{"compound": "CNTaW", "space_group": "R3m, no. 160", "method": "WC", "density of electronic states g(E) within roughly 0.2 eV on either side of the Fermi level [states/eV per atom]": 0.324, "Fermi-surface average of vF [10⁵ m/s]": 6.618}
{"compound": "CoZnO2", "space_group": "P3m1", "system": "-3% biaxial strain in the (0001) plane", "method": "r²SCAN", "remark": "not the ground state", "maximum local spin moment [Bohr magnetons]": 2.572}